A surface Pt atom (bonded to 9 Pt, and to C and Ni of the adsorbate; 0.2 Å above the adsorbate-free surface's top heavy atom; one of 2 alike) beside the adsorbed product of the step Ni(CO)4 → Ni(CO)3* + CO* on adsorbate-free Pt (111) facet (coverage 0.94 per nm²) was studied in RPBE ΔSCF on r2SCAN+rVV10 geometries (remark: its lab check passed, but had no case like this; the program warned about the relaxation's electronic state; the product may have lower forms), where its Pt 4f7/2 binding energy (referenced to the Fermi level, calibrated to one measured line) equals 71.81 eV and its EB(Pt 4f7/2) − EB(substrate Pt 4f7/2) equals 0.75 eV.